Simulation summary

* ThRu3B2 (No. 191), (10-10) slab: r²SCAN surface energy γ 2.31 J m⁻²
* LiSiB (No. 216): HSE lowest formation energy of an AB + BA antisite defect pair 2.54 eV
* Rb16K7CrRh8Cl48 (No. 1): HSEsol D_calc 2.78 g/cm³, decomposition energy ΔEd (compound minus competing phases) 23 meV per atom
* Mg2In2Se4S (No. 164): HSE06+D3 E_f -1.03 eV per atom
* Cu2HgSe3 (No. 9): r2SCAN+rVV10 D_calc 6.98 g/cm³, decomposition energy ΔEd (compound minus competing phases) 36 meV per atom, E_coh 3.03 eV per atom, DOS(EF) 0.66 per eV per atom
* La2W19O57 (No. 2): HSE calculated band-gap energy 0.00 eV
* Y2SiTe (No. 166): HSE06+D3 volume per atom 26.0 Å^3/atom
* PrGeBi (No. 63): r2SCAN+rVV10 (remark: 4f moments left out) net magnetic moment μ 0.00 μ_B/atom
* As4Te3Se3 (No. 8): the study of doping limits (r2SCAN+rVV10, against HSE06's band edges) EF − EV at the p-type doping limit -0.03 eV
* Lu12Y11AgO24(O2)12 (No. 8): r²SCAN (remark: the magnetic order is undecided) largest local moment 0.58 μ_B, volume magnetization μ0M 0.03 T, magnetic energy difference ΔE = E_other − EFM (lowest-energy other order) 0.0 meV per magnetic atom
* o-MoRuP: r²SCAN largest local moment 0.49 μ_B, volume magnetization μ0M 0.00 T, Fermi-level spin polarization magnitude 0.00 %, magnetic energy difference ΔE = E_other − EFM (lowest-energy other order) -8 meV per magnetic atom
* Bi16MnSn15O56 (No. 2): r²SCAN (remark: the magnetic order is undecided) net magnetic moment μ 0.03 μ_B/atom